DFT results

Within PET-MAD-S 1.6 (machine-learned potential), In4NP2As (R3m) (at 2 GPa) is found to have an atomic volume of 23 Å³/atom.
Within TM, SnInZnBa (R3m, rhombohedral) (remark: doubtful: it includes the strain energy of another functional's geometry) is found to have a formation energy of -0.3 eV/atom.
Within DFT (PBEsol), Ga$_{3}$NAs$_{2}$ (I$\bar{4}$m2, tetragonal) (+0.5% biaxial strain in the (001) plane) is found to have an atomic volume of 18 Å³/atom.
Within r2SCAN meta-GGA, AlGaCaS$_{4}$ (P4/nbm, tetragonal) is found to have a lowest zone-center optical phonon frequency (negative if imaginary) of 84.42 cm⁻¹, a lattice thermal conductivity (κ$_{xx}$ + κ$_{yy}$ + κ$_{zz}$)/3 at 300 K of 3.158 W/mK, a phonon thermal conductivity κ$_{ph}$ in the plane normal to c at 300 K of 1.962 W/mK, a c-axis component of the lattice thermal conductivity tensor at 300 K of 5.550 W/mK and an isotopically pure lattice thermal conductivity κ$_{pure}$ at 300 K, averaged over x, y and z of 3.184 W/mK.
Within MACE-MPA-0 (machine-learned potential), Mg4IrCuIn2 (P-6m2) is found to have an atomic volume of 20 Å³/atom.
Within optB88-vdW, CoMo (P4/mmm, tetragonal) is found to have an electronic density of states near the Fermi level (within about 0.2 eV) of 0.673 states/eV per atom and a Fermi velocity averaged over the Fermi surface of 5.181 10⁵ m/s.
Si2CSn (Fmm2) (+1.2% biaxial strain in the (001) plane) was studied in r2SCAN meta-GGA, where its unit-cell parameter a equals 3.721 angstrom, its lattice parameter b equals 9.059 angstrom, its c-axis lattice parameter equals 9.002 angstrom, its theoretical density equals 4.091 g/cc, its average distance from each atom to its closest neighbor equals 2.004 angstrom and its shortest Si nearest-neighbour distance equals 1.926 angstrom.
Within PBEsol+DMFT, Mo2IrNi (Pmmm) is found to have a largest paramagnetic-state d-shell local moment at long times of 0.110 μB, a largest equal-time local magnetic moment of any d shell of 1.757 μB and a quasiparticle mass renormalisation of 1.214.
Within TASK, SnHf$_{2}$Ba$_{3}$O$_{9}$ (P$\bar{3}$m1, trigonal) is found to have a calculated direct band gap of 5.955 eV.
Within r2SCAN meta-GGA, TlAgTe (P$\bar{6}$m2, hexagonal) is found to have a structural energy difference relative to the Pnma form of 26.61 meV per atom.
Sn$_{2}$Ru (I4/mcm, tetragonal) was studied in HISS, where its electronic density of states near the Fermi level (within about 0.2 eV) equals 0.422 states/eV per atom.
AuMgCsS$_{2}$ (Cmme, orthorhombic) was studied in DFT (PBEsol), where its bulk modulus B equals 24 GPa.
NbW4Mo (C2/m) (-1.5% uniaxial strain along [010]) was studied in vdW-DF2, where its electronic density of states near the Fermi level (within about 0.2 eV) equals 0.440 states/eV per atom, its strain energy per atom equals 3.533 meV per atom and its σ (uniaxial, tension positive) equals -4.193 GPa.
Within PBE0-1/3, AlGaSSe$_{2}$ (Cc, monoclinic) (-4.5% biaxial strain in the (001) plane) (remark: without LO-TO splitting) is found to have a highest-frequency Γ mode without LO–TO splitting of 511 cm⁻¹.
cubic CaSiO3 perovskite (Pm-3m) (+1.5% biaxial strain in the (110) plane) was studied in CHGNet 0.3.0+D3(BJ) (machine-learned potential), where its lowest zone-center optical phonon frequency (negative if imaginary) equals 115.7 cm⁻¹.
Within r2SCAN meta-GGA, CuNi$_{2}$Mo (P4/mmm, tetragonal) (on the lattice of MoPt2Cu) is found to have an electronic density of states near the Fermi level (within about 0.2 eV) of 0.770 states/eV per atom, an intraband plasma frequency ω$_{p}$ (isotropic average) of 4.870 eV, a basal-plane Drude plasma energy ħω_p of 4.995 eV, an unscreened plasma frequency along c of 4.608 eV, a direction-averaged resistivity scaling figure of merit (ρ$_{0λ}$) of 10.16 10⁻¹⁶ Ω m² and a ρλ perpendicular to the c-axis of 9.763 10⁻¹⁶ Ω m².